First-principles data

## monolayer MoS2 supported by a polar CuBiP2S6 monolayer, 2×2 on 1×1 cells, the polar layer strained to fit, the polar layer's dipole towards MoS2, which lies on its side with the Cu
optB86b-vdW results
remark: not checked against measurements
valence band maximum of MoS2 relative to the vacuum level below the polar layer: -6.226 eV
conduction band offset of MoS2 relative to the polar layer: -0.280 eV
vacuum-aligned CBM of MoS2 (vacuum reference below the polar layer): -4.547 eV